orthorhombic tungsten difluoride dioxide (WO<sub>2</sub>F<sub>2</sub>) [Cmcm]
functional: rev-vdW-DF2
remark: has imaginary modes
nearest-neighbour F-F distance: 2.826 Å
shortest F-O interatomic distance: 2.610 Å
shortest F-W interatomic distance: 1.868 Å
nearest-neighbour O-O distance: 2.716 Å
shortest O-W interatomic distance: 1.767 Å

IrF6 [Pnma]
functional: rev-vdW-DF2
remark: open d shells are described poorly without a U
nearest-neighbour F-F distance: 2.631 Å
shortest F-Ir interatomic distance: 1.862 Å